DFT results

At the LDA (VWN) level, CaAuB (space group P-6m2) (remark: doubtful) shows a mean Fermi velocity of 5.498 10⁵ m/s.

At the DFT-PBEsol level, L12 TiPd3 (space group Pm-3m) (under biaxial strain of +1.5% in the (111) plane, other dimensions fixed) shows a mean Fermi velocity of 1.975 10⁵ m/s, an energy relative to the unstrained cell of 9.659 meV/atom and a mean in-plane stress, positive in tension of 6.824 GPa.